crystal & case & theory & remark & core-level C 1s binding-energy shift (relative to C bonded to 3 H and C in gaseous Hf(MeCp)2Me(OMe)) [eV] \\
\hline
(101) face of alpha-cristobalite SiO2 carrying 4.9 hydroxyls per square nanometre as single silanols & C atom (in C7H11HfO2; bonded to 3 H and C) of the adsorbed product of the step O-Hf(MeCp)2(OMe)* + H2O → O-Hf(MeCp)(OH)(OMe)* + MeCpH (earlier: Hf(MeCp)2Me(OMe) binds at O-H and loses Me as CH4), surface coverage 0.61 nm⁻² & HSE06 ΔSCF on r2SCAN+rVV10 geometries & not checked against measurements; the product may have lower forms & 0.24 \\